Task: estimate the r2SCAN on r2SCAN+rVV10 geometries result for the reaction Al-O + H2O → Al-OH + H-O of one molecule with one Al-O bond in amorphous Al$_2$O$_3$ network (lowest found in a search over such bonds) (remark: the same calculation in r2SCAN+rVV10 missed its lab check on reaction energies; a learned potential made the glass; the search is unsure in glasses with a metal; the attacked bond doesn't fully break; includes a lasting rearrangement of the glass).
Answer: reaction energy (from the free gas and the empty glass, negative if favourable) -0.78 eV

Task: estimate the r2SCAN with HSE06 band edges result for scandium-site silver in ordered Sc$_{0.125}$Al$_{0.875}$N [No. 8] (an ordered alloy).
Answer: lowest stable charge -2 e

Q: What does LAK + Landauer transport give for the fcc Rh(111) / one sheet of h-BN / fcc Rh(111) junction (listed from the bottom up, matched at 13:16:13 surface cells, strained by up to 1.8%, each crystal's close-packed rows turned from the last one's by 14° then 14°, the two leads aligned, taking the sheet's zigzag rows) (remark: the same calculation in r2SCAN missed its lab check on sharp joins of pure metals; an idealized interface; a layer is distorted or partly rebuilt)?
A: The specific resistance is 2.45 fΩ m², the mean electron reflection probability is 84.5 % and the Landauer conductance per area is 0.3445 ×10¹⁵ S/m².

Q: What does HSE06-D3(BJ)//r2SCAN+rVV10 give for the etch step (*N)SiF3 + HF(g) + NH3(g) → *NH + NH3(g) + SiF4(g) (HF breaking the last Si-N back bond, with NH3 as the proton's relay; once the site has reacted with 2 HF) on β-Si$_3$N$_4$(0001) slab capped with 6.0 OH/nm² and 6.0 NH/nm² (1.50 nm² cell) (remark: not checked against measurements; a lower adsorbed state, with the proton already passed, may exist; a proton is already shared or passed in the adsorbed state; the surface is metastable, as it has a lower form)?
A: The co-adsorption energy of both molecules before reaction (negative if bound) is -1.52 eV.

Task: estimate the ωB97M-V/SMD//B3LYP-D4 result for the aqueous cleavage of the V-O bond of VO(OH)2-OVO(OH)2 (a cluster model of V2O5) by HF (3 further explicit waters, etchant at 1 mol/L, a path on which the metal first binds the new group) (remark: this method missed its lab check; the metal has fewer neighbors than in many solids, so may react far more easily than its film; the metal may hold too few waters; ωB97M-V's barriers on metals are below measured ones; forms with a further bridge, which can be much lower, were left out).
Answer: Gibbs energy barrier at 25 °C (largest rise from the reactants or any minimum reached first) 55.9 kJ/mol and log10 of the Eyring rate per bond in s⁻¹ (25 °C, 1 mol/L of etchant) 3.0

Task: estimate the HSE06 result for gallium-site aluminum in α-Ga$_2$O$_3$ [No. 167] (remark: the carriers may be the host's own; a charge may not be stable; the host's gap may be too narrow).
Answer: transition level above valence band (+2/0) 0.47 eV and transition level below conduction band (+2/0) 4.16 eV

Q: What does r2SCAN give for P63mc ZnO containing 1.2×10²¹ cm⁻³ of Mo_Zn substitutional defects (2.78% of Zn sites) (periodic array of neutral dopants, at the undoped r2SCAN lattice, site symmetry 3m, no spin-orbit coupling) (remark: not checked against measurements)?
A: The calculated mean energy of the majority-spin impurity band in the gap (above the valence band edge) is 0.92 eV, the calculated bottom of the majority-spin impurity band in the gap (above the valence band edge) is 0.90 eV, the calculated top of the majority-spin impurity band in the gap (above the valence band edge) is 0.95 eV, the filling of the majority-spin impurity band in the gap is 100 %, the share on Mo of the majority-spin impurity band in the gap is 69 % and the share on Mo's neighbors of the majority-spin impurity band in the gap is 20 %.

Q: What does RPBE on rescaled r2SCAN geometries give for an isolated [2-1-10] nanowire with a diameter of 1.21 nm, made of Ru [No. 194] (23 atoms per repeat) (remark: not checked against measurements)?
A: The excess energy over the bulk crystal (0 K) is 0.787 eV/atom and the excess energy per nominal surface area (0 K) is 2.76 J/m².

Task: estimate the HISS result for V_O defect in amorphous In-Zn oxide, In/Zn = 1/2 (mean over samples, Fermi level at the conduction band minimum, against ½O2) (remark: a learned potential made the glass; not checked against measurements).
Answer: formation energy at the most stable site (charge +2) 2.54 eV and formation energy at the most stable site (charge 0) 2.73 eV

Q: What does HSE06 give for a native silicon interstitial in 3C-SiC [No. 216] (3C polytype, charge +1, spin 1/2, about Cs symmetry, nucleus: C with 4 Si at 1.80 to 1.89 Å, 4.01 Å from the atom with the most spin) (remark: this charge is never the stable one; the state is in doubt)?
A: The principal ¹³C hyperfine value (smallest in size) is 22.1 MHz, the principal ¹³C hyperfine value (middle in size) is 22.1 MHz, the principal ¹³C hyperfine value (largest in size) is 26.1 MHz and the core-polarization part of the isotropic ¹³C hyperfine coupling is -0.75 MHz.

Q: What does r2SCAN-D4//PBE0-D3(BJ) give for the gas-phase reaction Al(CH3)ClI → Al(CH3)Cl + I (remark: not checked against measurements)?
A: The reaction enthalpy at 298 K is 336.0 kJ/mol.

Q: What does optB88-vdW//rev-vdW-DF2 give for the reaction Al(CH3)2F* → Al(CH3)2* + F* on Al/Ir-terminated IrAl(110) (remark: the same calculation in rev-vdW-DF2 missed its lab check)?
A: The activation barrier from the adsorbed reactant is 1.20 eV and the energy of the transition state relative to the gas-phase reactant is -0.81 eV.

Task: estimate the harmonic transition-state theory on r2SCAN+rVV10//rev-vdW-DF2 result for the reaction AlH3(N(CH3)3)* → AlH3* + N(CH3)3* on Al-terminated RuAl(100) precovered with 14.9 Al per nm² (1.07 nm² cell) (remark: the same calculation in rev-vdW-DF2 missed its lab check on clean surfaces' barriers; a bond is so stretched that an adsorbate may be little more than its pieces; an adsorbed state may be short-lived; the barrier may be far too high, as the path may not begin at the reactant's lowest pose; the layer is metastable; only an estimate, as no saddle converged; may be too fast, as any rise to the separated fragments isn't counted).
Answer: log10 of the forward rate constant in s⁻¹ (200 °C) 6.7, log10 of the forward rate constant in s⁻¹ (300 °C) 7.9 and log10 of the forward rate constant in s⁻¹ (400 °C) 8.8

Task: estimate the scalar-relativistic MP2 result for a neutral Mn atom interacting with a neutral Rb atom in vacuum (lowest electronic state found, head-on collision, by centre-of-mass energy) (remark: not checked against measurements).
Answer: distance of closest approach (at 1 eV) 2.717 Å, distance of closest approach (at 30 eV) 1.314 Å, distance of closest approach (at 100 eV) 1.035 Å, distance of closest approach (at 300 eV) 0.804 Å, distance of closest approach (at 1000 eV) 0.574 Å and distance of closest approach (at 3000 eV) 0.3964 Å

Q: What does r2SCAN+rVV10 give for SnCl$_4$/Ir(111), clean surface (coverage 0.98 per nm², intact) (remark: partly dissociated, with a bond stretched by over 18%; at best metastable, as a reacted form is lower in r2SCAN+rVV10)?
A: The shortest bond from adsorbate Sn to surface Ir is 2.64 Å, the shortest bond from adsorbate Cl to surface Ir is 2.37 Å and the largest change in Sn-Cl bond length on adsorption is 0.590 Å.

Q: What does LAK on r2SCAN geometries give for an In atom (bonded to 6 O at 2.14 to 2.30 Å) (the lower in coupling of 2 such) in amorphous multicomponent oxide with In, Ga and Zn cations in a mole ratio of 4:1:1 (defect-free, quenched sample 4) (remark: such values missed their lab check, which had only other elements; a learned potential made the glass; the sign means little, as η is near 1)?
A: The quadrupole coupling C_Q of ¹¹⁵In is -98 MHz.

Q: What does r2SCAN+rVV10 give for wurtzite AlN with Zr on 12.5% of the cation sites and compensating vacancies on 4.17% of the cation sites (stress-free, one quasi-random Al40Zr6N48 cell)?
A: The density is 3.649 g/cm³, the effective polar phonon frequency (perpendicular to c) is 634 cm-1 and the effective polar phonon frequency (along c) is 477 cm-1.

Q: What does harmonic transition-state theory on RPBE//rev-vdW-DF2 give for SiH$_3$SiH$_2$SiH$_2$(ads) → SiH$_3$SiH$_2$(ads) + SiH$_2$(ads) on mixed-terminated (Ni/Si) NiSi(111) (remark: the surface itself rearranges)?
A: The log10 of the forward rate constant in s⁻¹ (200 °C) is 6.0, the log10 of the forward rate constant in s⁻¹ (300 °C) is 7.1, the log10 of the forward rate constant in s⁻¹ (400 °C) is 7.8 and the log10 of the backward rate constant in s⁻¹ (300 °C, per site at unit coverages) is 0.9.

Task: estimate the r2SCAN result for a Ga atom (bonded to 5 O at 1.81 to 2.12 Å) in a-InGaZnO$_4$ (cooling rate 270 K/ps) (defect-free, quenched sample 4) (remark: such values missed their lab check; a learned potential made the glass; the sign means little, as η is near 1).
Answer: quadrupole coupling C_Q of ⁷¹Ga 20.8 MHz and field-gradient asymmetry η 1

Task: estimate the B2GP-PLYP-D3(BJ)//ωB97X-D3(BJ) result for the gas-phase ion-pair formation e⁻ + SnMe(CF3) → SnMe⁺ + CF3⁻ + e⁻ (remark: not checked against measurements).
Answer: thermochemical threshold energy at 0 K 7.50 eV

Q: What does transition-state theory on rev-vdW-DF2//r2SCAN+rVV10 (no better than guessing on published processes) give for the initial uptake of RuO4 after the inhibitor 1,3-dimethylimidazol-2-ylidene (100 Pa; a full layer wherever it stays) on pristine Ru(0001) compared to a-SiO$_2$ with a surface OH density of 4.1 per nm² (precursor at 10 Pa) (remark: this method missed its lab check on sticking probabilities; first steps on ideal surfaces, not a film's selectivity; one patch of a glass that a learned potential made; the slab has a lower form; this approach missed its lab check on selectivity; uptake on Ru(0001) may be too high; uptake on SiO2 may be too high)?
A: The log10 of the uptake rate on Ru(0001) over that on SiO2 (150 °C) is 11.0 and the log10 of the uptake rate on Ru(0001) over that on SiO2 (250 °C) is 9.6.

Q: What does rev-vdW-DF2//r2SCAN+rVV10 give for SiMe3(OMe) adsorbed on hydroxylated monoclinic HfO2(-111), with 2.3 terminal OH and 2.3 bridging OH per nm² (coverage 0.76 per nm², intact) (remark: not checked against measurements; at best metastable, as a reacted form is lower in r2SCAN+rVV10)?
A: The adsorption energy (negative if bound) is -1.10 eV.

Task: estimate the r2SCAN+rVV10 result for tetragonal (P42/nmc) ZrO$_2$:Y with Y at a cation-site fraction of 6.25% and compensating V_O at an O-site fraction of 1.56% (clamped to the polar phase's (111) plane at -2% biaxial strain, in its own lowest orientation, one quasi-random Zr30Y2O63 cell) (remark: this method missed its lab check).
Answer: energy relative to the polar Pca21 film -18.2 meV per formula unit

Task: estimate the PBEsol result for Ag_3 on clean distorted-cubic TaN(100) (lowest form found, unreacted with the surface) (remark: the same calculation in r2SCAN+rVV10 missed its lab check; a soft, vacancy-free slab, unlike the real crystal).
Answer: binding energy per atom against isolated adatoms (positive if bound) 0.32 eV, energy to detach one atom as an isolated adatom 0.55 eV, energy per atom relative to the bulk metal 0.84 eV and binding energy per atom against free atoms (positive if bound) 2.25 eV